- RbCaCl3 [R3c], neutral Ca vacancy, 40-atom cell, from the pure elements: r2SCAN meta-GGA E_form 10.7 eV
- trigonal Zr2Ge [P31m], neutral zirconium monovacancy (11-fold site), 27-atom cell, Ge-rich: MS0 (remark: doubtful: it includes the strain energy of another functional's geometry) E_form 2.4 eV
- Sb2SeTe2 [P-1], neutral Sb vacancy (next to 1 Se and 5 Te), 30-atom cell, from the pure elements: rev-vdW-DF2 (remark: doubtful: it includes the strain energy of another functional's geometry) E_form 1.4 eV
- tetragonal In3GaSb4 [P-4m2], neutral antimony self-interstitial, 32-atom cell, from the pure elements: mBEEF (remark: doubtful: it includes the strain energy of another functional's geometry) E_form 2.6 eV
- tetragonal Sr2ZnGa4Al3 [P-4m2], neutral strontium monovacancy, 30-atom cell, from the pure elements: WC (remark: doubtful: it includes the strain energy of another functional's geometry) E_form 3.4 eV
- hexagonal Ti2PBi [P6_3/mmc], neutral phosphorus on the bismuth site, 32-atom cell, from the pure elements: GGA-PBEsol E_form -1.0 eV
- cubic TaCo7 [Fm-3m], neutral cobalt monovacancy (next to 12 Co), 32-atom cell, Ta-rich: GGA-PBEsol E_form 2.4 eV
- triclinic Hf3ZrS2Se6 [P1], neutral selenium monovacancy (site 4 of 4), 36-atom cell, from the pure elements: DFT-LDA (remark: doubtful: it includes the strain energy of another functional's geometry) E_form 3.0 eV
- triclinic Ba4Sr4Ca5 [P-1], neutral calcium on the barium site, 26-atom cell, from the pure elements: PET-OMat-S (machine-learned potential) E_form 0.0 eV
- Al5N4As [Cm], neutral Al vacancy (next to 4 N), 30-atom cell, from the pure elements: SevenNet-0 (machine-learned potential) E_form 4.4 eV
- tetragonal Cs2NaFeBr6 [I4/mmm], neutral helium interstitial, 30-atom cell, from the pure elements: r2SCAN meta-GGA (remark: not the ground state; doubtful) E_form 0.4 eV
- monoclinic BaMg7Al5 [Cm], neutral magnesium monovacancy (next to 6 Al, 1 Ba and 7 Mg), 26-atom cell, from the pure elements: r2SCAN meta-GGA E_form 1.0 eV
- tetragonal Cs2TeCl4Br2 [I4/mmm], neutral cesium monovacancy, 36-atom cell, from the pure elements: TPSS (remark: doubtful: it includes the strain energy of another functional's geometry) E_form 4.6 eV
- rhombohedral WMo [R3], neutral oxygen interstitial, 32-atom cell, W-rich: MS0 (remark: doubtful: it includes the strain energy of another functional's geometry) E_form 0.3 eV
- hexagonal YNi4Ga6 [P-6m2], neutral nickel on the gallium site (12-fold site), 33-atom cell, from the pure elements: MS-PBEl (remark: doubtful: it includes the strain energy of another functional's geometry) E_form 0.6 eV
- tetragonal Si5GeSn4 [I-4m2], neutral tin monovacancy (site 2 of 2), 30-atom cell, from the pure elements: r²SCAN+rVV10 (remark: doubtful: it includes the strain energy of another functional's geometry) E_form 2.3 eV